DFT results

formula; symmetry; system; theory; Seebeck coefficient at 600 K and an electron concentration of 10²¹ cm⁻³ in the constant relaxation time approximation [uV/K]; m*_cond (n-type, n = 10²¹ cm⁻³, T = 600 K) [m_e]; Nv*K* at 600 K for an electron density of 10²¹ cm⁻³; doping-optimized n-type power factor at 600 K for a 10 fs scattering time [μW/(cm K²)]; maximum n-type power factor along the best axis at 600 K (τ = 10 fs) [μW/(cm K²)]; n-type power factor anisotropy at 600 K (best-axis peak over worst-axis value at the same doping)
pyrite-type MgTe2; Pa-3; temperature: 600, bands: hse06, doping: 21; Boltzmann transport at a constant relaxation time (r2SCAN's bands fitted to HSE06's, without spin-orbit coupling); -125; 1.18; 2.9; 40.8; 40.8; 1.0
Ba2PbRaTe4; Cmmm; temperature: 600, bands: hse06, doping: 21; Boltzmann transport at a constant relaxation time (r2SCAN's bands fitted to HSE06's, with spin-orbit coupling); -52; 0.89; 1.0; 15.3; 33.9; 10.0
As4S3; P2_13; temperature: 600, bands: hse06, doping: 21; Boltzmann transport at a constant relaxation time (r2SCAN's bands fitted to HSE06's, with spin-orbit coupling); -119; 3.62; 0.5; 14.1; 14.1; 1.0
K3S3Sb; P2_13; temperature: 600, bands: hse06, doping: 21; Boltzmann transport at a constant relaxation time (r2SCAN's bands fitted to HSE06's, with spin-orbit coupling); -144; 3.17; 0.9; 19.9; 19.9; 1.0
CaTe2; Pa-3; temperature: 600, bands: hse06, doping: 21; Boltzmann transport at a constant relaxation time (r2SCAN's bands fitted to HSE06's, with spin-orbit coupling); -195; 4.99; 0.9; 21.5; 21.5; 1.0